Simulation summary

We ran PBE with spin-orbit coupling, by independent particles and with the shift to r2SCAN's gap on As3Ga4P (P-43m, no. 215) (gap: own, wavelength: 589, thickness: 500) and found that its electronic permittivity by independent particles with spin-orbit coupling is 11.64.